Computed values

When the reaction O-GaEt2* + N2O → O-GaEt(OEt)* + N2 (oxidant's insertion; following O-H* + GaEt3 → O-GaEt2* + C2H6; the grafted Ga is bonded to one O and one OH of the surface) on OH-terminated α-cristobalite SiO2(101) with 4.9 OH nm⁻² as single silanols (1.63 nm² cell) is calculated with transition-state theory on HSE06-D3(BJ)//r²SCAN+rVV10 with a ωB97M-V cluster correction (remark: not checked against measurements), the log10 of the rate constant of crossing the barrier in s⁻¹ (from the adsorbed state, 300 °C) is -5.8 and the log10 of the rate constant of crossing the barrier in s⁻¹ (from the adsorbed state, 400 °C) is -3.1.